First-principles data

According to r2SCAN+rVV10, CsHf₁₂Te₄Se₄ (space group #99) (no spin) has a ΔH_f of -0.87 eV/atom.
According to r²SCAN, HfB2O5 (space group P21/c) has a ΔH_f of -3.04 eV/atom.
According to r²SCAN, Rb₂O₂ (space group #189) has a ΔH_f of -1.09 eV/atom. In experiments on Rb2O2 (Immm), the formation enthalpy is -472 kJ/mol, or -1.223 eV/atom (298 K).
At the r2SCAN+rVV10 level, RbY7Te20 (space group Cmcm) shows a ΔH_f of -1.14 eV/atom.